tetragonal AuBSe2 [I-42d] by HSE06+D3 → theoretical least direct gap 1.84 eV, theoretical band gap with spin-orbit coupling 1.78 eV, density 8.37 g/cm³, energy above competing phases 158 meV/atom
triclinic ordered NbSe1.5S1.5 [P-1] by DFT (r2SCAN) → formation energy -0.83 eV/atom
orthorhombic lutetium tantalum oxide (LuTa3O9) [Pmc2_1] by hybrid DFT (HSE06) → theoretical band gap with spin-orbit coupling 4.79 eV
monoclinic Cd3HgTeS3 [Cm], neutral missing Te atom (VTe), Te-rich by r²SCAN+rVV10 → formation energy 1.95 eV
triclinic Al7Gd7CaSiO24 [P1] by DFT (r2SCAN) → volume 10.2 Å³/atom
trigonal lithium titanium tantalum nitride (LiTiTa2N4) [P-3m1], (0001) face by DFT (r2SCAN) → surface energy 1.02 J/m2
orthorhombic intermetallic ZrPt2 [Pnma] by DFT (r2SCAN) → volume 17.1 Å³/atom
tetragonal neodymium cobalt silicide (NdCoSi) [I4_1md] by r²SCAN+rVV10 (remark: 4f levels left out) → theoretical band gap 0.00 eV
α-quartz GeO2 [P3221] by r²SCAN, Reuss's bound at 300 K → Reuss bulk modulus at 300 K by r2SCAN 39.0 GPa; vs observed: bulk modulus = 39.1 GPa (α-quartz)
Rh2Ge3Te3 [R-3] by hybrid DFT (HSE06) → theoretical least direct gap 0.84 eV
CsCa2Cl5 [Cmmm], (100) surface by r²SCAN+rVV10 → ionization energy 6.66 eV
tetragonal AlSr2BaO4F [I4/mcm] by r²SCAN+U, at the ground state's structure → estimated depth of Ce³⁺'s 5d level below the conduction band 1.50 eV
monoclinic MgCs2P2S6 [P2_1/c] by r²SCAN+rVV10 → shear modulus 10 GPa, Young's modulus 26 GPa
hexagonal barium tungsten nitride (BaW3N6) [P6_3/mcm] by r²SCAN+rVV10 (remark: the magnetic order is undecided) → largest atomic moment 0.16 μB, magnetisation 0.18 T, size of the spin polarisation at Fermi level 57 %, lead of parallel spins over the best other order 1 meV per magnetic atom
tetragonal SnZn4P2S3 [I-4m2] by HSEsol → theoretical band gap 2.16 eV
Ca4Fe14O25 [R32], (10-11) surface by r²SCAN+U → surface energy 1.11 J/m2
KLi2NbS4 [I-42m], (101) surface, against: InP by band alignment (HSE06, as a correction to r²SCAN+rVV10) (remark: about 1.5 eV more on a face of like energy) → barrier for holes from InP by HSE06 at the most stable face 0.05 eV
FePd [P2/m], double counting: fixed, kelvin: 600 by r²SCAN+DMFT at 600 K with a fixed double counting → magnetic ions' share of the states at the poorer edge of the gap by DMFT, taken as 0 if there is no gap or a wide band sets it 0.00 %
monoclinic BaGe3O7 [P2_1] by DFT (r2SCAN) → hole self-trapping energy 1.04 eV, depth of the self-trapped hole's level 2.45 eV
hexagonal lanthanum scandium antimonide (La3ScSb5) [P6_3/mcm], elements: metals by r²SCAN+rVV10 → energy of the cheapest swap of two unlike atoms 2.44 eV
rhombohedral titanium osmium germanide (Ti4Os5Ge) [R-3m] by DFT (r2SCAN) → bulk modulus 268 GPa
TiTaFeCoAs2 [Pmn21], (122) surface, no spin by DFT (r2SCAN) (remark: may be polar) → surface energy 2.31 J/m2
orthorhombic thorium titanium nitride (ThTiN2) [Pmmn] by DFT (r2SCAN) → bulk modulus 213 GPa
SnTe3 [P4/nmm] by DFT (r2SCAN) → formation energy -0.07 eV/atom
monoclinic CrZnP2S6 [P2_1] by r²SCAN+rVV10 → density 3.10 g/cm³, cohesive energy 3.64 eV/atom
Ag6HgAl6O13 [P-1] by DFT (r2SCAN) → theoretical band gap 1.33 eV
tetragonal ZnBaAsF [P4/nmm], start: r²SCAN by GW (G₀W₀@r²SCAN) → theoretical band gap 1.31 eV
cubic gadolinium nickel cobalt oxide (GdNi3Co4O12) [Im-3] by DFT (r2SCAN) → theoretical least direct gap 0.30 eV
orthorhombic cobalt nickel silicide (CoNiSi) [Pmc2_1] by DFT (r2SCAN) → bulk modulus 222 GPa
orthorhombic titanium tantalum nitride (TiTaN3) [Cmcm], (0 6 1) face by DFT (PBEsol) → surface energy 1.49 J/m2
monoclinic CuGa2O4H [P2_1/c] by hybrid DFT (HSE06) → theoretical band gap 2.84 eV
orthorhombic sodium thallium chloride (Na9TlCl10) [Cmmm] by r²SCAN+rVV10 → theoretical band gap 2.85 eV